Computed values

monoclinic CaAlSiN3 (P2_1), neutral V_Si center, 36-site supercell by PBEsol → net spin moment of the cell 4 μB, largest spin moment on one atom 0.618 μB
tetragonal AgHg2BSe4 (I-4) by PBEsol → lowest optical phonon at the zone centre (negative if imaginary) 16.51 cm⁻¹